Calculations on Ir7NiGe4 [C2/m] with hybrid DFT (HSE06) yield a heat of formation of -0.2 eV per atom.

With r2SCAN+SOC, we obtain for Ca8Pd5AuZn2 [Fmm2] (Fmm2 order with 50% unlike pairs) (remark: doubtful: it includes the strain energy of another functional's geometry) a heat of formation of -0.6 eV per atom.

With PET-OMat-S+D3(BJ) (machine-learned potential), we obtain for Au₄InGaAl₂S₈ [Amm2, #38] a heat of formation of -0.5 eV per atom.

Calculations on Hg₃Be₂Se₄Te [R3m, #160] with hybrid DFT (HSE06) yield a heat of formation of -0.4 eV per atom.

With DFT-PBEsol, we obtain for VCr₇ [P4/mmm, #123] a heat of formation of 0.0 eV per atom.

Calculations on V₅OsSi₂ [P-4m2, #115] with PET-OMat-S (machine-learned potential) yield a heat of formation of -0.5 eV per atom.

With PET-MAD-S 1.6 (machine-learned potential), we obtain for HgSnGePAs [Pm, #6] a heat of formation of 0.0 eV per atom.

With PBEsol+D3(BJ), we obtain for SrCaAg₂O₄ [C2/m, #12] (remark: doubtful: it includes the strain energy of another functional's geometry) a heat of formation of -1.8 eV per atom.

With MACE-MPA-0 (machine-learned potential), we obtain for Pb₃LaSe₄ [Cmmm, #65] (remark: doubtful: it relaxed to a cell whose proportions differ from the given one's by over 8%) a heat of formation of -0.9 eV per atom.

With DFT (r2SCAN), we obtain for ordered Fe₅Sn₀.₅Ge₀.₅ [C2/m, #12] a heat of formation of 0.0 eV per atom.

Calculations on ordered AgBr₀.₅I₀.₅ [P4/mmm, #123] with hybrid DFT (HSE06) yield a heat of formation of -0.5 eV per atom.

With DFT (r2SCAN), we obtain for ScHf₂N₃ [P-3m1, #164] a heat of formation of -2.0 eV per atom.